DFT results

NiMnF8 (space group Imm2) / DFT (r2SCAN) / formation energy -2.07 eV/atom
TmAu$_{4}$ (space group I4/m) / DFT (PBE) / formation energy -0.61 eV/atom
W$_{6}$Co$_{6}$As (space group R$\bar{3}$m) / DFT (r2SCAN) / mismatch between the filled Co d states and palladium's 0.23 eV
CuCoO3 (space group R32) / r2SCAN+U / net magnetic moment 0.40 μB/atom
Ta$_{2}$WC$_{2}$ (space group I4/mmm) / DFT (r2SCAN) / volume 12.3 Å³/atom
Rb$_{2}$MnBr$_{6}$ (space group Fm$\bar{3}$m) / DFT (r2SCAN) / volume 31.7 Å³/atom
MnPt3Si (space group P4/nmm) / DFT (PBE) / volume 15.3 Å³/atom
KInP2 (space group C2221) / hybrid DFT (HSE06) / calculated least direct gap 2.25 eV
Ba$_{4}$BeHgAs$_{4}$ (space group C2/m) / r2SCAN+rVV10 / formation energy -1.04 eV/atom
Pa$_{2}$RuSi$_{3}$ (space group P6/mmm) / DFT (r2SCAN) / formation energy -0.69 eV/atom
LiBa$_{2}$Pt$_{3}$ (space group R$\bar{3}$m) / rev-vdW-DF2 / net magnetic moment 0.00 μB/atom
Li3NiOF3 (space group P4/mmm) / hybrid DFT (HSE06) / calculated band gap 4.62 eV